We ran HSE on yttrium ruthenium oxide (Y2Ru2O7) [Fd-3m] (-0.5% axial strain in the [001] direction) (remark: doubtful: the cells may be in different spin or electronic states, so their differences needn't come from the stated change) and found that its net spin moment is 0.00 μB per atom. We ran LDA on calcium scandium copper germanide (CaScCu2Ge2) [P-3m1] and found that its D(E) averaged from about 0.2 eV below to about 0.2 eV above E_F is 0.420 states/eV per atom. When Ne [Fm-3m] is calculated with mTASK (remark: doubtful), the hole eff. mass (directional harmonic avg.) is 7.828 m0. When Mn3Hg2Se4Te [Imm2] is calculated with HSE, the largest local magnetic moment (spin contribution) is 4.557 μ_B. We ran PET-OMat-S (machine-learned potential) on intermetallic Zr4RuRh [P4/mmm] (remark: without LO-TO splitting) and found that its highest phonon wavenumber at q = 0 (without LO–TO splitting) is 229 cm⁻¹. We ran rev-vdW-DF2 on PH3 [Ama2] and found that its D_calc is 1.016 g/cm^3, its average nearest-neighbor distance ⟨d_NN⟩ is 1.432 Å and its mean distance d_avg of the 3 nearest atoms from the P site is 1.432 Å. In the lab, PH3 (phase not stated) shows a density of 0.896 g/cm³ (138 K, X-ray density, X-ray diffraction). When BeNaKGeCl6 [R3] (biaxially strained by +2% in the (0001) plane, cell otherwise fixed) is calculated with DD-r2SCANH, the calculated minimum direct band gap is 7.263 eV. We ran SevenNet-0 (machine-learned potential) on Ga4Al3PAs6 [R3m] (remark: without LO-TO splitting) and found that its highest phonon wavenumber at q = 0 (without LO–TO splitting) is 355 cm⁻¹. When ordered Cd0.125Zn0.875O [P3m1] is calculated with MS0 (remark: doubtful: it includes the strain energy of another functional's geometry), the formation energy is -1.43 eV atom⁻¹. We ran HSE on NiAs-type ScTe ([1-100], [11-20] shear strain component = +2.25%) (remark: doubtful) and found that its Fermi-surface average of v_F is 5.101 10⁵ m/s. When intermetallic Ta3FeNi [Cmme] is calculated with HSE, the calculated band-gap energy is 0.00 eV. When intermetallic Cr3Au5 [Cmmm] is calculated with PET-OMat-S (machine-learned potential) (remark: not the ground state; without LO-TO splitting), the highest phonon wavenumber at q = 0 (without LO–TO splitting) is 215 cm⁻¹. When ordered Hf0.5Zr0.5B2 [P6/mmm] is calculated with HSE, the D(E) averaged from about 0.2 eV below to about 0.2 eV above E_F is 0.092 states/eV per atom. We ran GGA-PBEsol on intermetallic YSn2 [Cmcm] (-1.2% biaxial strain parallel to (001)) and found that its V/N is 24.9 Å^3/atom. We ran r²SCAN on K4HClBr2 [P2/m] and found that its V/N is 32.0 Å^3/atom. When Au2Co2TeO6 [C2/m] is calculated with OFR2, the largest local magnetic moment (spin contribution) is 2.589 μ_B.